Calculated properties

According to CCSD(T)//ωB97X-D3(BJ), the addition reaction WOF₄ + HF → W(OH)F₅ in the gas phase (remark: not checked against measurements) has a reaction enthalpy ΔHr (298 K) of -14.9 kJ/mol.

According to optB88-vdW//rev-vdW-DF2, the gas-to-solid reaction forming one HfSi₂(s) from HfBr₄(g) and 4 SiH₂Cl₂(g), with 2 SiBr₂(g) and 8 HCl(g) as by-products (remark: this method missed its lab check, putting depositions too far uphill) has an electronic energy change of the reaction, ΔE of 10.04 eV, a reaction free energy at 200 °C with each gas at 1 bar of 6.74 eV, a reaction free energy at 300 °C with each gas at 1 bar of 6.10 eV and a reaction free energy at 400 °C with each gas at 1 bar of 5.46 eV.

According to DFT-HSE06, an O vacancy near the interface of HfO2/SiO2 on Si(001) (model 2) (2.4 Å into the amorphous SiO2 from interface 3, the second interface of SiO2 with HfO2, at a site bonded to 2 Si) (remark: one site in one model; shallow levels aren't counted) has a charge state of lowest formation energy over the whole Si band gap of 0.00 e.

At the DFT-r2SCAN level, interstitial chromium (Crᵢ) diffusion in Si₃Ti₅ (P6₃/mcm) shows a μ(Cr) at the transition state of 1.44 μB, a transition-state relaxation volume of 12.3 Å^3 and a d_min(Cr-Ti) at the TS of 2.27 angstrom.

According to PBEsol on HSE06 geometries, cobalt on the titanium site (Co_Ti) in tetragonal O₃SrTi (charge +1, spin 1, about C1 symmetry, nucleus: Ti with 6 O at 1.84 to 2.11 Å, 3.96 Å from the atom with the most spin) (remark: a lower, rearranged state exists; some of the distortion may be the host's own) has a spin density integrated over the atom's Voronoi cell of -0.002 electrons.

At the harmonic transition-state theory on r2SCAN+rVV10//rev-vdW-DF2 level, the reaction MoBr4* + H* → MoBr3* + HBr* on Mo(110) precovered with 10.7 H per nm² (1.12 nm² cell) (remark: the same calculation in rev-vdW-DF2 missed its lab check on clean surfaces' barriers; it may split as it lands; the barrier may be too high, as the path starts above the reactants' lowest state; no saddle, and the path may rise further; may be too fast, as any rise to the separated fragments isn't counted) shows a log10(kf/s⁻¹) at 200 °C, per site at unit coverages of -23.1, a log10(kf/s⁻¹) at 300 °C, per site at unit coverages of -16.5 and a log10(kf/s⁻¹) at 400 °C, per site at unit coverages of -11.9.

At the PBE0-D3(BJ)/SMD//B3LYP-D4 level, the Si-N bond-breaking reaction in wet etching of silicon nitride by aqueous HF plus H₃O⁺ (cluster model Si(OH)₃-NHSi(NH₂)₃) (3 further explicit waters, etchant at 1 mol/L, its parts already together, an alternative to the lowest path found, associative path) (remark: this method missed its lab check; ωB97M-V's Si-N barriers are far below those from measured etch rates) shows a ΔG‡ at 25 °C (maximum rise in G from the reactants or any prior minimum) of 59.1 kJ/mol.

At the DFT-HSE06 level, an arsenic substitutional adjacent to a platinum substitutional (As_Si–Pt_Si) in Si (in its lowest form at each charge) (remark: the spin is unsure) shows a ΔEf (q = -1, EF = E_VBM) at a hydrostatic volume change ΔV/V0 = -1.5% of 2 meV, a ΔEf (q = -1, EF = E_VBM) at a hydrostatic volume change ΔV/V0 = +1.5% of -4 meV, a ΔEf at +2% biaxial strain in the (001) plane, lowest-energy defect orientation, q = -1, EF = E_VBM of -427 meV and a strain-induced shift in formation energy for the lowest-energy defect orientation, uniaxial stress along [110], +1% strain, q = -1, EF = E_VBM of -106 meV.

According to DFT-r2SCAN, an O atom (bonded to 1 In, 1 Ga and 1 Zn; 3.77 Å from the defect) at an O vacancy holding one H (charge -1; as H on metal; the missing O was bonded to 2 In and 2 Zn; nearest metals Zn at 2.0 Å, In at 2.0 Å, Zn at 2.2 Å, In at 2.4 Å and Zn at 3.1 Å) in amorphous oxide with a metal composition of In:Ga:Zn = 5:1:6 (remark: such values missed their lab check; a learned potential made the glass; it may ionize in a larger cell; metals trap two of the electrons, and in HSE06 such forms are almost never as stable as charge +1) has an electric quadrupole coupling constant C_Q of the O-17 nucleus of 5.03 MHz and an electric-field-gradient (EFG) asymmetry η of 0.34.

According to DFT-r2SCAN, grain boundary diffusion of Pb along the Σ5 (310)[001] symmetric tilt grain boundary in fcc Rh (remark: this method missed its lab check; may depend on the cell's width) has a minimum activation energy over directions, referenced to bulk diffusion of -1.09 eV and a ΔQ + E_seg for the direction of lowest activation energy, with ΔQ = Qgb − Q_bulk of -2.14 eV.

According to DFT-r2SCAN, an O atom (bonded to 1 In and 2 Ga; 2.80 Å from the defect) at an O vacancy holding one H (charge -1; as H on metal; the missing O was bonded to 1 In and 2 Ga; nearest metals Ga at 1.7 Å, In at 1.8 Å, Ga at 2.2 Å, Ga at 3.2 Å and Ga at 3.3 Å) in In-Ga-O in the amorphous phase (In:Ga at. ratio 1:5) (remark: not checked against measurements; a learned potential made the glass; metals trap two of the electrons, and in HSE06 such forms are almost never as stable as charge +1; without the cell's charged background, about 0.2 eV higher per unit of positive charge; with the core hole its sign may differ) has an initial-state contribution to the O 1s binding energy shift from the average over O atoms in the defect-free film of 0.09 eV and an initial-state O 1s core-level shift (CLS) from the same atom's binding energy in the pristine structure of -0.20 eV.

At the RPBE on r2SCAN geometries level, titanium diffusion by exchange with a vacancy in IrO₂ (P4₂/mnm) (on Ir's site, paired with a vacancy of Ir) (remark: not checked against measurements) shows a solute–vacancy binding enthalpy at 0 K (positive when the pair is bound) of 0.31 eV.

According to PBEsol on HSE06 geometries, hafnium on the aluminum site adjacent to an oxygen vacancy defect (Hf_Al–Vac_O) in α-Al₂O₃ (charge 0, spin 1/2, about C1 symmetry, nucleus: Al with 5 O at 1.85 to 2.00 Å, 3.15 Å from the atom with the most spin) has a quadrupole coupling constant CQ(²⁷Al) of 1.78 MHz and a spin density integrated over the atom's Voronoi cell of -0.010 electrons.

According to r2SCAN ΔSCF on r2SCAN+rVV10 geometries, a C atom (in C8H13Pt; bonded to H and 2 C, and to 3 Ta of the surface) of reacted Pt(MeCp)Me3 (split into C8H13Pt (on Ta) and CH3 (on Ta)) on clean Ta(110) (coverage 0.81 per nm²) (remark: its lab check passed, but had no case like this; other products may be lower) has an EB(C 1s) (EF = 0, calibrated to one experimental line) of 284.14 eV.

At the DFT-r2SCAN level, a Zn atom (bonded to 4 O; 3.24 Å from the defect) at interstitial H (charge +1; as a hydroxyl; nearest metals Zn at 2.4 Å, Zn at 2.6 Å, Zn at 3.1 Å, Ga at 3.1 Å and Zn at 3.1 Å) in amorphous Ga-Zn oxide (Ga:Zn = 1:5) (remark: such values missed their lab check; a learned potential made the glass) shows an electric quadrupole interaction constant C_Q(⁶⁷Zn) of 9.0 MHz and an electric-field-gradient (EFG) asymmetry η of 0.06.

According to r2SCAN+rVV10, the ligand transfer O* + CCl4 → O-CCl3* + Cl*, which hands Cl to a top Ga atom (originally bonded to 3 O) on clean (010)-oriented β-Ga₂O₃ slab (1.37 nm² cell) (remark: not checked against measurements; includes a rearrangement of the surface; the surface is metastable, as it has a lower form) has an energy change from the separated reactants to the product of -2.99 eV.

According to r2SCAN on HSE06 geometries, gallium on the zinc site adjacent to nitrogen on the oxygen site (Ga_Zn–N_O) in OZn (charge +1, spin 1/2, about Cs symmetry, nucleus: O with 4 Zn at 1.97 to 1.99 Å, 3.13 Å from the atom with the most spin, mean of 2 alike) (remark: in a test radical the isotropic part was over 25% off the all-electron value) has an a_iso(¹⁷O) of -10.0 MHz and an axial component of the ¹⁷O hyperfine tensor, (A∥ − A_iso)/2 of -8.05 MHz.

According to PBEsol on rescaled r2SCAN geometries, a freestanding 1.34-nm-thick (0001)-oriented thin film of Re (P6₃/mmc) (6 atomic layers, 300 K, current along [11-20]) (remark: not checked against measurements) has a G_ball/W (ΔEF = -0.2 eV) of 25.0 G₀/nm, a G_ball/W (ΔEF = -0.1 eV) of 22.8 G₀/nm, a G_ball/W (ΔEF = +0.1 eV) of 18.7 G₀/nm and a G_ball/W (ΔEF = +0.2 eV) of 16.7 G₀/nm.

According to rev-vdW-DF2, a bilayer of GaSe-type GaInSe2 (Se-Ga-In-Se from the bottom) in AbbA CbbC stacking (sites lettered from the bottom, anions in capitals) (remark: not checked against measurements) has a VB edge position relative to E_vac on the upper side of -5.935 eV and an E_CBM w.r.t. the vacuum above the top surface of -5.030 eV.

At the BEEF-vdW + harmonic transition-state theory on rescaled rev-vdW-DF2 geometries and vibrations level, fluorine outdiffusion at silicon-terminated tetragonal WSi₂(112) (the most weakly bound atom of an adsorbed layer of 4.8 F atoms/nm² (4 per cell), with the others left on the surface, from its most stable site 2.15 to 4.3 Å deep to that up to 2.15 Å deep) (remark: not checked against measurements; metastable, as a structure with a displaced host atom lies lower) shows a log₁₀[k(200 °C)/s⁻¹] of 2.3, a log₁₀[k(300 °C)/s⁻¹] of 4.2 and a log₁₀[k(400 °C)/s⁻¹] of 5.5.

According to r2SCAN with HSE06 band edges + a polaron self-interaction correction, Si on S's site in zinc-blende ZnS (F-43m) (in the growth that favours it most, with chemical potentials relative to the elements of 0 eV for Si and -1.97 eV for S) (remark: not checked against measurements) has a formation energy E_f of the defect with charge -1 for a Fermi level at the top of the valence band of 4.69 eV.

At the HISS level, N replacing O near the interface of an amorphous Al₂O₃ layer on amorphous InGa₃Zn₂O₈ (1.8 Å into the amorphous Al2O3 from interface 1, at a site bonded to 2 Al + 1 Ga) (remark: one site in one model; the same calculation in HSE06 missed its lab check) shows a U_eff (q = 0) of 0.87 eV.

At the DFT-r2SCAN level, In2O3 (Ia-3) with H on 1.04% of the O sites (4.8×10²⁰ cm⁻³) (periodic array of neutral dopants, at the undoped r2SCAN lattice, no spin-orbit coupling) (remark: the same calculation in HSE06 missed its lab check) shows a Fermi level position with respect to the valence band edge (EF − Ev) of 2.534 eV, an optical band gap widening of 0.897 eV, an optical (conductivity) effective mass of electrons of 0.348 m₀ and a plasma energy Ep without background dielectric screening of 1.38 eV.

At the ωB97M-V/SMD//B3LYP-D4 level, TS2 of aqueous OH⁻ etching of the Si-O bond in Si(CH₃)(OH)₂-OSiH₃, a low-k organosilicate glass cluster (2 further explicit waters, etchant at 1 mol/L, associative path; at this point: Si-O breaks) shows a Wiberg bond order (WBO) of the silicon–oxygen bond to the leaving group of 0.26, an intrinsic atomic orbital (IAO) charge on the Si center of 1.78 e and a partial charge on the leaving oxygen from intrinsic atomic orbital analysis of -1.05 e.

At the DFT-r2SCAN level, an O atom (bonded to 1 In, 2 Ga and 1 Zn; 3.48 Å from the defect) at interstitial H (charge -1; as a hydroxyl; nearest metals Ga at 2.5 Å, Zn at 2.7 Å, In at 2.7 Å, Ga at 3.0 Å and In at 3.0 Å) in amorphous oxide with a metal composition of In:Ga:Zn = 1:4:1 (remark: not checked against measurements; a learned potential made the glass; it may ionize in a larger cell; metals trap two of the electrons, and in HSE06 such forms are almost never as stable as charge +1; includes a lasting rearrangement of the glass; without the cell's charged background, about 0.2 eV higher per unit of positive charge; with the core hole its sign may differ) shows an initial-state contribution to the O 1s binding energy shift from the average over O atoms in the defect-free film of 0.16 eV and an initial-state O 1s core-level shift (CLS) from the same atom's binding energy in the pristine structure of -0.07 eV.

At the r2SCAN on r2SCAN+rVV10 geometries level, a free-standing (011) slab of polar orthorhombic (Pca21) Hf₀.₅Zr₀.₅O₂ with 8 cation layers (polar axis c, Hf and Zr in alternate planes, with 1 × (3 O replaced by 2 N) on each face per 37 Å² cell) (remark: not checked against measurements; includes the effect of the field from its faces' net charge; the bare film is only metastable) shows a reaction energy per 3 O replaced by 2 N in the bare film, consuming NH₃ and releasing H₂O (negative if favorable) of 4.126 eV.

According to RPBE on rescaled r2SCAN geometries, an isolated [110] nanowire with a diameter of 0.46 nm, made of Al₂Pt (Fm3̄m) (4 atoms per repeat, as Al3Pt) (remark: not checked against measurements) has an E − E_bulk per atom (0 K, μ of excess atoms set to that of metallic Al) of 1.223 eV atom⁻¹ and a surface energy per nominal area at 0 K (excess atoms referenced to Al metal) of 1.28 J/m^2.

According to DFT-PBEsol, the band of the bend of CH bonded to two C and Hf (mixed with the C-C stretch of CH bonded to two C and Hf; the 3rd highest in wavenumber of 6 such; 4 modes per cell) at the reacting site after the step O-H* + HfCp2Cl2 → O-Hf(C5H5)2Cl* + HCl on α-cristobalite SiO₂(101) surface with 4.9 single silanol groups per nm² (1.6 nm² cell) (remark: such values missed their lab check in r2SCAN+rVV10; the product may have lower forms) has an intensity-weighted mean harmonic frequency of 1049 cm^-1.

According to HSE06+D3(BJ)//r2SCAN+rVV10, a lone osmium adatom on monolayer MoSe₂ (remark: the same calculation in r2SCAN+rVV10 missed its lab check on metal adatoms; the adatom is metastable, as it's lower once it enters or rearranges the surface) has an adsorption energy relative to the free atom (negative = bound) of -2.475 eV.

At the DFT-r2SCAN level, molybdenum diffusion by exchange with a vacancy in C₂SiTi₃ (P6₃/mmc) (on Si's site, paired with a vacancy of Si) (remark: this method missed its lab check) shows a Q at fixed vacancy concentration of 1.11 eV.

At the LC-ωPBE-D3(BJ)/SMD//B3LYP-D4 level, B-O bond breaking by aqueous HF etchant in a B(OH)₂-OSi(OH)₃ cluster model of BSG (borosilicate glass) (no further explicit waters, etchant at 1 mol/L, associative path) (remark: this method missed its lab check) shows a G(reactant complex) − G(separated reactants) at 25 °C of 8.7 kJ/mol, a ΔG for forming the first intermediate, an adduct, from the separate reactants at 25 °C of 70.7 kJ/mol, a TS2 free energy referenced to the free reactants (H-transfer step, T = 25 °C) of 84.8 kJ/mol, a ΔG(separated reactants → adduct Int2) at 25 °C of 5.4 kJ/mol, a Gibbs energy ΔG at 25 °C of transition state 3 (boron–oxygen bond cleavage accompanied by hydrogen transfer) referenced to infinitely separated reactants of 98.8 kJ/mol and a Gibbs free energy of the product complex relative to the separated reactants at 25 °C of -3.0 kJ/mol.

According to RPBE, Fe (Im-3m) (in shear on (123) along [11-1], other stresses relaxed) (remark: functionals differ widely for this metal) has a true shear stress at a shear strain of 1.4% of 0.93 GPa, a true shear stress at a shear strain of 3.5% of 2.30 GPa, a true shear stress at a shear strain of 7% of 4.28 GPa, a true shear stress at a shear strain of 10.5% of 6.00 GPa, a true shear stress at a shear strain of 14% of 7.52 GPa and a true shear stress at a shear strain of 17.5% of 8.46 GPa.